Simulation summary

Within r2SCAN, an O atom (neighbours Ga at 1.81 Å (which has 4 O), In at 2.10 Å (5 O), In at 2.19 Å (6 O); 2.87 Å from the defect) at an O vacancy (charge +2; the missing O was bonded to 1 In, 1 Ga and 1 Zn; nearest metals Zn at 2.1 Å, Ga at 2.7 Å, In at 2.9 Å, Zn at 3.4 Å and Ga at 3.5 Å) in amorphous In-Ga-Zn-O (In:Ga:Zn = 1:2:1) (remark: such values missed their lab check; a learned potential made the glass; includes a lasting rearrangement of the glass) is found to have a quadrupole coupling C_Q of ¹⁷O of 4.31 MHz and a field-gradient asymmetry η of 0.70. An O atom (bonded to 4 Zn; 3.31 Å from the defect) at interstitial H (charge +1; as a hydroxyl; nearest metals Zn at 2.4 Å, Zn at 2.5 Å, Zn at 2.6 Å, Zn at 2.6 Å and Zn at 2.7 Å) in amorphous In-Zn-O with In:Zn = 1:5 was studied in LAK on r2SCAN geometries (remark: such values missed their lab check; a learned potential made the glass; includes a lasting rearrangement of the glass), where its quadrupole coupling C_Q of ¹⁷O equals -2.15 MHz. An O atom (bonded to 2 In and 1 Ga; 3.49 Å from the defect) at interstitial H (charge +1; as a hydroxyl; nearest metals In at 2.7 Å, In at 2.7 Å, In at 2.8 Å, In at 2.8 Å and In at 2.9 Å) in amorphous In-Ga-Zn-O (In:Ga:Zn = 10:1:1) was studied in LAK on r2SCAN geometries (remark: such values missed their lab check; a learned potential made the glass), where its quadrupole coupling C_Q of ¹⁷O equals 3.52 MHz. An O atom (bonded to 1 In and 3 Ga; to 1 In and 2 Ga without the defect; 3.44 Å from the defect) at an O vacancy holding one H (charge -1; as H on metal; the missing O was bonded to 1 In, 1 Ga and 2 Zn; nearest metals Ga at 2.0 Å, In at 2.1 Å, Zn at 2.3 Å, Zn at 2.4 Å and In at 3.6 Å) in amorphous InGaZnO$_{4}$ was studied in HSE06 on r2SCAN geometries (remark: such values missed their lab check; a learned potential made the glass; it may ionize in a larger cell; metals trap two of the electrons, and in HSE06 such forms are almost never as stable as charge +1), where its quadrupole coupling C_Q of ¹⁷O equals -2.10 MHz. An O atom (bonded to 4 Zn; 3.78 Å from the defect) at an O vacancy holding one H (charge -1; as H on metal; the missing O was bonded to 1 In and 3 Zn; nearest metals In at 1.4 Å, Zn at 1.8 Å, Zn at 2.1 Å, Zn at 2.7 Å and Zn at 3.3 Å) in amorphous In-Zn oxide (In:Zn = 1:3) was studied in r2SCAN (remark: such values missed their lab check; a learned potential made the glass; it may ionize in a larger cell; metals trap two of the electrons, and in HSE06 such forms are almost never as stable as charge +1), where its quadrupole coupling C_Q of ¹⁷O equals 3.33 MHz and its field-gradient asymmetry η equals 0.46. Within HSE06 on r2SCAN geometries, an O atom (bonded to 2 In and 2 Zn; 3.45 Å from the defect) at interstitial H (charge -1; as a hydroxyl; nearest metals In at 2.5 Å, In at 2.6 Å, In at 2.7 Å, Zn at 2.8 Å and In at 2.8 Å) in amorphous In-Ga-Zn-O (In:Ga:Zn = 3:1:1) (remark: such values missed their lab check; a learned potential made the glass; metals trap two of the electrons, and in HSE06 such forms are almost never as stable as charge +1; includes a lasting rearrangement of the glass) is found to have a quadrupole coupling C_Q of ¹⁷O of 3.04 MHz. Within r2SCAN, an O atom (bonded to 3 In; 2.77 Å from the defect) at an O vacancy holding one H (charge -1; as H on metal; the missing O was bonded to 3 In and 1 Zn; nearest metals Ga at 1.7 Å, In at 1.7 Å, In at 2.5 Å, In at 2.9 Å and Zn at 3.2 Å) in amorphous In-Ga-Zn-O (In:Ga:Zn = 4:1:1) (remark: such values missed their lab check; a learned potential made the glass; metals trap two of the electrons, and in HSE06 such forms are almost never as stable as charge +1; the sign means little, as η is near 1) is found to have a quadrupole coupling C_Q of ¹⁷O of 3.19 MHz and a field-gradient asymmetry η of 0.99. An O atom (bonded to 3 In and 1 Zn at 1.92 to 2.33 Å) in amorphous In-Ga-Zn oxide (In:Ga:Zn = 5:1:6) (defect-free, quenched sample 4) was studied in LAK on r2SCAN geometries (remark: such values missed their lab check; a learned potential made the glass), where its quadrupole coupling C_Q of ¹⁷O equals -2.09 MHz. Within LAK on r2SCAN geometries, an O atom (bonded to 4 In; 3.21 Å from the defect) at interstitial H (charge +1; as a hydroxyl; nearest metals Zn at 2.5 Å, Zn at 2.5 Å, Zn at 2.5 Å, In at 2.6 Å and In at 2.7 Å) in amorphous In-Ga-Zn-O (In:Ga:Zn = 2:1:2) (remark: such values missed their lab check; a learned potential made the glass; the structure isn't a minimum in HSE06) is found to have a quadrupole coupling C_Q of ¹⁷O of -2.53 MHz. An O atom (bonded to 3 Ga at 1.80 to 1.93 Å) in amorphous In-Ga-Zn oxide (In:Ga:Zn = 1:4:1) (defect-free, quenched sample 2) was studied in r2SCAN (remark: such values missed their lab check; a learned potential made the glass), where its quadrupole coupling C_Q of ¹⁷O equals 4.11 MHz and its field-gradient asymmetry η equals 0.70. Within HSE06 on r2SCAN geometries, an O atom (bonded to 2 In and 2 Zn; 2.63 Å from the defect) at interstitial H (charge -1; as H on metal; nearest metals In at 1.8 Å, In at 2.5 Å, In at 2.9 Å, In at 3.2 Å and Zn at 3.3 Å) in amorphous In-Ga-Zn-O (In:Ga:Zn = 2:1:3) (remark: such values missed their lab check; a learned potential made the glass; usually not the lowest form at this charge; the sign means little, as η is near 1) is found to have a quadrupole coupling C_Q of ¹⁷O of 2.52 MHz. Within LAK on r2SCAN geometries, an O atom (bonded to 1 Ga and 2 Zn; 3.20 Å from the defect) at an O vacancy (charge +2; the missing O was bonded to 2 In and 2 Zn; nearest metals Zn at 2.4 Å, In at 2.4 Å, In at 2.4 Å, Zn at 2.9 Å and Zn at 3.4 Å) in amorphous In-Ga-Zn-O (In:Ga:Zn = 1:1:4) (remark: such values missed their lab check; a learned potential made the glass; the sign means little, as η is near 1) is found to have a quadrupole coupling C_Q of ¹⁷O of -2.88 MHz. Within HSE06 on r2SCAN geometries, an O atom (bonded to 3 In and 1 Zn at 2.10 to 2.25 Å) in amorphous In-Ga-Zn-O (In:Ga:Zn = 4:2:3) (defect-free quenched configuration #3) (remark: such values missed their lab check; a learned potential made the glass) is found to have a quadrupole coupling C_Q of ¹⁷O of 2.94 MHz. An O atom (bonded to 3 In; 3.30 Å from the defect) at interstitial H (charge -1; as a hydroxyl; nearest metals In at 2.3 Å, In at 2.6 Å, In at 2.7 Å, In at 2.8 Å and In at 3.0 Å) in amorphous In$_{2}$O$_{3}$ was studied in LAK on r2SCAN geometries (remark: such values missed their lab check; a learned potential made the glass; it may ionize in a larger cell; metals trap two of the electrons, and in HSE06 such forms are almost never as stable as charge +1; includes a lasting rearrangement of the glass), where its quadrupole coupling C_Q of ¹⁷O equals 4.68 MHz. Within r2SCAN, an O atom (bonded to 1 In and 2 Ga; 3.05 Å from the defect) at an O vacancy (charge 0; the missing O was bonded to 4 Ga; nearest metals Ga at 1.8 Å, Ga at 2.1 Å, Ga at 2.3 Å, Ga at 2.3 Å and Ga at 3.2 Å) in amorphous In-Ga-O with In:Ga = 1:2 (remark: such values missed their lab check; a learned potential made the glass) is found to have a quadrupole coupling C_Q of ¹⁷O of 5.53 MHz and a field-gradient asymmetry η of 0.24. Within LAK on r2SCAN geometries, an O atom (bonded to 1 Ga and 3 Zn; 3.99 Å from the defect) at interstitial H (charge -1; as a hydroxyl; nearest metals Ga at 2.3 Å, Zn at 2.4 Å, Zn at 2.5 Å, Zn at 2.6 Å and Zn at 2.6 Å) in amorphous In-Ga-Zn oxide (In:Ga:Zn = 1:3:6) (remark: such values missed their lab check; a learned potential made the glass; metals trap two of the electrons, and in HSE06 such forms are almost never as stable as charge +1; includes a lasting rearrangement of the glass) is found to have a quadrupole coupling C_Q of ¹⁷O of -2.10 MHz. An O atom (bonded to 1 In, 1 Ga and 1 Zn; 3.24 Å from the defect) at an O vacancy (charge 0; the missing O was bonded to 3 In and 1 Ga; nearest metals Ga at 1.4 Å, In at 1.8 Å, In at 2.3 Å, In at 2.9 Å and Ga at 3.7 Å) in amorphous In-Ga-Zn-O (In:Ga:Zn = 3:2:1) was studied in LAK on r2SCAN geometries (remark: such values missed their lab check; a learned potential made the glass; the structure isn't a minimum in HSE06), where its quadrupole coupling C_Q of ¹⁷O equals 4.60 MHz. Within HSE06 on r2SCAN geometries, an O atom (bonded to 2 In, 1 Ga and 1 Zn; 3.76 Å from the defect) at interstitial H (charge +1; as a hydroxyl; nearest metals In at 2.4 Å, In at 2.6 Å, In at 2.8 Å, In at 2.9 Å and In at 3.4 Å) in amorphous In-Ga-Zn-O (In:Ga:Zn = 3:1:2) (remark: such values missed their lab check; a learned potential made the glass; the sign means little, as η is near 1) is found to have a quadrupole coupling C_Q of ¹⁷O of 1.27 MHz. Within r2SCAN, an O atom (bonded to 2 Ga and 1 Zn; 2.98 Å from the defect) at interstitial H (charge -1; as a hydroxyl; nearest metals Ga at 2.3 Å, Zn at 2.4 Å, Zn at 2.5 Å, Ga at 2.6 Å and In at 2.8 Å) in amorphous In-Ga-Zn-O (In:Ga:Zn = 1:1:2) (remark: such values missed their lab check; a learned potential made the glass; metals trap two of the electrons, and in HSE06 such forms are almost never as stable as charge +1; includes a lasting rearrangement of the glass) is found to have a quadrupole coupling C_Q of ¹⁷O of -4.32 MHz and a field-gradient asymmetry η of 0.89. An O atom (bonded to 4 In at 2.10 to 2.24 Å) in amorphous In-Ga-O with In:Ga = 3:1 (defect-free quenched configuration #4) was studied in LAK on r2SCAN geometries (remark: such values missed their lab check; a learned potential made the glass), where its quadrupole coupling C_Q of ¹⁷O equals -1.80 MHz. An O atom (bonded to 4 Zn; 3.51 Å from the defect) at an O vacancy holding two H (charge 0; as two H on metals; the missing O was bonded to 4 Zn; nearest metals Zn at 1.7 Å, Zn at 1.8 Å, Zn at 2.8 Å, Zn at 2.9 Å and Zn at 3.7 Å) in amorphous Ga-Zn-O with Ga:Zn = 1:5 was studied in HSE06 on r2SCAN geometries (remark: such values missed their lab check; a learned potential made the glass; the sign means little, as η is near 1), where its quadrupole coupling C_Q of ¹⁷O equals -2.03 MHz. Within HSE06 on r2SCAN geometries, an O atom (bonded to 3 Ga at 1.83 to 1.90 Å) in amorphous Ga-Zn oxide (Ga:Zn = 2:1) (defect-free, quenched sample 1) (remark: such values missed their lab check; a learned potential made the glass) is found to have a quadrupole coupling C_Q of ¹⁷O of 6.35 MHz. An O atom (bonded to 2 In, 1 Ga and 1 Zn; 2.83 Å from the defect) at interstitial H (charge -1; as H on metal; nearest metals In at 1.8 Å, Ga at 2.6 Å, Zn at 2.7 Å, Zn at 2.7 Å and In at 2.7 Å) in amorphous In-Ga-Zn-O (In:Ga:Zn = 2:1:1) was studied in r2SCAN (remark: such values missed their lab check; a learned potential made the glass; usually not the lowest form at this charge; includes a lasting rearrangement of the glass), where its quadrupole coupling C_Q of ¹⁷O equals 4.13 MHz and its field-gradient asymmetry η equals 0.48. Within r2SCAN, an O atom (bonded to 2 In and 1 Ga; 3.02 Å from the defect) at an O vacancy holding one H (charge -1; as H on metal; the missing O was bonded to 2 In and 1 Ga; nearest metals Ga at 1.7 Å, In at 2.3 Å, In at 2.4 Å, Ga at 3.1 Å and In at 3.2 Å) in amorphous In-Ga-O with In:Ga = 1:1 (remark: such values missed their lab check; a learned potential made the glass; metals trap two of the electrons, and in HSE06 such forms are almost never as stable as charge +1) is found to have a quadrupole coupling C_Q of ¹⁷O of 5.77 MHz and a field-gradient asymmetry η of 0.40. An O atom (bonded to 2 In and 1 Zn; 3.18 Å from the defect) at interstitial H (charge -1; as H on metal; nearest metals In at 1.8 Å, Zn at 2.3 Å, Zn at 2.7 Å, Zn at 2.9 Å and Zn at 3.0 Å) in amorphous In-Zn oxide (In:Zn = 1:1) was studied in r2SCAN (remark: such values missed their lab check; a learned potential made the glass; usually not the lowest form at this charge; includes a lasting rearrangement of the glass), where its quadrupole coupling C_Q of ¹⁷O equals 3.53 MHz and its field-gradient asymmetry η equals 0.11.